Simulation summary

compound  space group  case  theory  remark  electron affinity (EA) [eV]
YScN2 (100) surface  P4/nmm, No. 129  8.4 Å slab  r2SCAN  -  2.57
NiPSe2S  -  sheet  r2SCAN  not the ground state  4.74